DFT results

Q: What does DFT (r2SCAN) give for a Zn atom (bonded to 4 O; 3.85 Å from the defect) at an O vacancy with one H 2.3 Å away (charge -1; as H on metal; the missing O was bonded to 1 In and 3 Zn; the metals nearest to the vacant site are In at 1.5 Å, Zn at 1.7 Å, Zn at 1.9 Å, Zn at 2.4 Å and Zn at 3.4 Å) in amorphous In-Zn mixed oxide with a molar In-to-Zn ratio of 1:1 (remark: not checked against measurements; a learned potential made the glass; it may ionize in a larger cell; metals trap two of the electrons, and in HSE06 such forms are almost never as stable as charge +1; without the cell's charged background, about 0.2 eV higher per unit of positive charge; with the core hole its sign may differ)?
A: The initial-state zinc 1s core-electron binding energy minus its mean value in the film without defects is 0.02 eV and the initial-state ΔBE(Zn 1s) vs. the same atom without the defect is 0.00 eV.

Q: What does DFT (r2SCAN) give for a Zn atom (bonded to 4 O; 3.70 Å from the defect) at interstitial H (charge -1; as H on metal; nearest metals Zn at 1.6 Å, Zn at 2.0 Å, Zn at 3.2 Å, Ga at 3.2 Å and Zn at 3.5 Å) in amorphous Ga-Zn mixed oxide with a molar Ga-to-Zn ratio of 1:1 (remark: not checked against measurements; a learned potential made the glass; usually not the lowest form at this charge; without the cell's charged background, about 0.2 eV higher per unit of positive charge; with the core hole its sign may differ)?
A: The initial-state zinc 1s core-electron binding energy minus its mean value in the film without defects is -0.29 eV and the initial-state ΔBE(Zn 1s) vs. the same atom without the defect is 0.01 eV.

Q: What does DFT (r2SCAN) give for a Zn atom (with a share of the trapped electrons; neighbours O at 1.95, 1.95 and 2.03 Å; nearest metal Zn at 2.69 Å; 2.57 Å from the defect) at interstitial H (charge -1; as a hydroxyl; nearest metals Zn at 2.4 Å, Zn at 2.6 Å, Zn at 2.7 Å, Zn at 2.9 Å and Zn at 3.0 Å) in amorphous In-Zn oxide (In:Zn = 1:5) (remark: not checked against measurements; a learned potential made the glass; it may ionize in a larger cell; metals trap two of the electrons, and in HSE06 such forms are almost never as stable as charge +1; without the cell's charged background, about 0.2 eV higher per unit of positive charge; with the core hole its sign may differ)?
A: The initial-state zinc 1s core-electron binding energy minus its mean value in the film without defects is 0.46 eV and the initial-state ΔBE(Zn 1s) vs. the same atom without the defect is 0.94 eV.

Task: estimate the DFT (r2SCAN) result for a Zn atom (neighbours O at 1.93, 1.93, 2.06 and 2.15 Å; nearest metal Ga at 3.09 Å; 2.27 Å from the defect) at an O vacancy (charge +2; the missing O was bonded to 3 Ga and 1 Zn; nearest metals Zn at 2.3 Å, Ga at 2.4 Å, Ga at 2.5 Å, Ga at 2.6 Å and Ga at 3.2 Å) in amorphous Ga-Zn mixed oxide with a molar Ga-to-Zn ratio of 5:1 (remark: not checked against measurements; a learned potential made the glass; includes a lasting rearrangement of the glass; without the cell's charged background, about 0.2 eV higher per unit of positive charge; with the core hole its sign may differ).
Answer: initial-state zinc 1s core-electron binding energy minus its mean value in the film without defects 0.58 eV and initial-state ΔBE(Zn 1s) vs. the same atom without the defect 0.65 eV

Task: estimate the DFT (r2SCAN) result for a Zn atom (bonded to 3 O and 1 H; to 4 O without the defect; 1.67 Å from the defect) at an O vacancy holding one H (charge +1; as H on metal; the missing O was bonded to 4 Zn; nearest metals Zn at 1.9 Å, Zn at 2.0 Å, Zn at 2.0 Å, Zn at 2.4 Å and Zn at 3.1 Å) in amorphous Ga-Zn oxide (Ga:Zn = 1:5) (remark: not checked against measurements; a learned potential made the glass; without the cell's charged background, about 0.2 eV higher per unit of positive charge; with the core hole its sign may differ).
Answer: initial-state zinc 1s core-electron binding energy minus its mean value in the film without defects 0.41 eV and initial-state ΔBE(Zn 1s) vs. the same atom without the defect 0.61 eV

Q: What does DFT (r2SCAN) give for a Zn atom (bonded to 4 O; 2.09 Å from the defect) at an O vacancy (charge +2; the missing O was bonded to 1 Ga and 2 Zn; nearest metals Zn at 2.1 Å, Zn at 2.3 Å, Ga at 2.9 Å, Zn at 3.1 Å and Zn at 3.2 Å) in amorphous In-Ga-Zn oxide (In:Ga:Zn = 1:1:4) (remark: not checked against measurements; a learned potential made the glass; without the cell's charged background, about 0.2 eV higher per unit of positive charge; with the core hole its sign may differ)?
A: The initial-state zinc 1s core-electron binding energy minus its mean value in the film without defects is 0.35 eV and the initial-state ΔBE(Zn 1s) vs. the same atom without the defect is 0.43 eV.

Task: estimate the DFT (r2SCAN) result for a Zn atom (bonded to 4 O; 1.90 Å from the defect) at an O vacancy holding one H (charge +1; as H on metal; the missing O was bonded to 1 In and 2 Zn; nearest metals Zn at 1.9 Å, In at 1.9 Å, Zn at 1.9 Å, Ga at 3.5 Å and Ga at 3.7 Å) in amorphous In-Ga-Zn-O (In:Ga:Zn = 1:2:1) (remark: not checked against measurements; a learned potential made the glass; includes a lasting rearrangement of the glass; without the cell's charged background, about 0.2 eV higher per unit of positive charge; with the core hole its sign may differ).
Answer: initial-state zinc 1s core-electron binding energy minus its mean value in the film without defects 0.55 eV and initial-state ΔBE(Zn 1s) vs. the same atom without the defect 0.64 eV

Task: estimate the DFT (r2SCAN) result for a Zn atom (neighbours O at 1.96, 2.03 and 2.03 Å; H at 1.68 Å; nearest metal Zn at 2.87 Å; 1.68 Å from the defect) at two interstitial H from a split H2 (charge 0; as one H on metal and a hydroxyl; the metals nearest to either H are Zn at 1.7 Å, Zn at 1.8 Å, In at 2.7 Å, Zn at 2.7 Å and Zn at 2.7 Å) in amorphous In-Ga-Zn-O (In:Ga:Zn = 5:1:6) (remark: not checked against measurements; a learned potential made the glass; with the core hole its sign may differ).
Answer: initial-state zinc 1s core-electron binding energy minus its mean value in the film without defects 0.40 eV and initial-state ΔBE(Zn 1s) vs. the same atom without the defect 0.16 eV